Calculated properties

Crystal  Symmetry  System  Functional  Remark  Result
VRu3P2 (vanadium ruthenium phosphide)  Pmc2_1, no. 26  -  r2SCAN + spin-orbit coupling  -  orbital moment μL of V for spins parallel to the a axis 0.007 μ_B; V orbital magnetic moment (spin quantization axis along c) 0.004 μ_B
alpha-V2O5  Pmmn  -  r2SCAN+rVV10 and r2SCAN  -  electron-polaron mass m_pol 6.1 m_0; polaron-renormalised hole mass 6.8 m_0
A15 Ti3Ir  -  -  r2SCANh  -  ΔEf -0.64 eV atom⁻¹
BaIn2Se4 (barium indium selenide)  I422, no. 97  -  r2SCAN+rVV10  -  root-mean-square displacement of barium along the c axis at 298 K 0.147 angstrom; root-mean-square displacement of barium perpendicular to the c axis at 298 K 0.110 angstrom; root-mean-square displacement of indium along the c axis at 298 K 0.095 angstrom; root-mean-square displacement of indium perpendicular to the c axis at 298 K 0.133 angstrom; root-mean-square displacement of selenium along the c axis at 298 K 0.121 angstrom; root-mean-square displacement of selenium perpendicular to the c axis at 298 K 0.122 angstrom
Y2Fe17C3 (yttrium iron carbide)  R-3m, no. 166  -  r2SCAN + spin-orbit coupling  -  Y orbital magnetic moment (spin quantization axis along c) -0.007 μ_B; C orbital magnetic moment (spin quantization axis along c) -0.003 μ_B; orbital moment μL of Y for spins parallel to the a axis -0.007 μ_B; orbital moment μL of C for spins parallel to the a axis -0.005 μ_B
amorphous Sb23Ge6Se48.3Te22.7  -  -  HSE06  a learned potential made the glass  computed E_gap (excl. tail states) 1.747 eV
MgCoNiAl  F-43m  -  r2SCAN + spin-orbit coupling  -  magnetocrystalline anisotropy energy per unit volume 0.073 MJ/m³; magnetic anisotropy energy (MAE) 0.023 meV per magnetic atom
Er/AlGaSb2 (001) contact  -  -  r2SCAN with HSE06 band edges  this method failed a lab check: a barrier's change between two contacts on one III–V crystal; this method failed a lab check: a barrier's change between two nitrides or other such compounds on Si or Ge; 4f levels left out  ΦBn 0.01 eV
IrV2S4 (iridium vanadium sulfide)  C2/m, no. 12  -  r²SCAN  -  main component Vzz of the EFG tensor at Ir 8.77 ×10²¹ V/m²; asymmetry parameter of the electric field gradient at Ir 0.75; Ir quadrupolar coupling constant CQ (absolute value) 173 MHz; highest Ir NQR frequency 94.4 MHz
Mn2TiAl  Fm-3m  -  r²SCAN  -  bulk elastic modulus 101 GPa
Cu2SO4  C2/c, no. 15  for T = 300 K  r²SCAN  -  lattice thermal conductivity along the c axis 1.5 W m-1 K-1
ScTi4S8 (scandium titanium sulfide)  R-3m, no. 166  -  r²SCAN  -  lowest-energy plasmon 7.52 eV; spectral width of the indefinite-permittivity range 0.24 eV
vertical MoSeS/BiTeCl heterostructure of monolayers  -  -  r2SCAN+rVV10  -  dipole-induced potential step at the interface 0.017 eV
Bi2Te3 (0001) deposited on ThO2 (111)  -  -  r2SCAN+rVV10 with HSE06 band edges  -  valence band offset (film relative to the substrate) 1.59 eV; conduction band offset (film relative to the substrate) -4.35 eV
Ta-Nb-Au compound Ta2Nb3Au  P4/mmm, no. 123  197Au Mössbauer parameters  r²SCAN  -  quadrupolar splitting for Au -1.45 mm/s; main component Vzz of the EFG tensor at Au -13.6 ×10²¹ V/m²; asymmetry parameter of the electric field gradient at Au 0.00
K6Br5 (potassium bromide)  C2/m, no. 12  -  r2SCAN+rVV10  -  K–Br nearest-neighbor distance 3.28 angstrom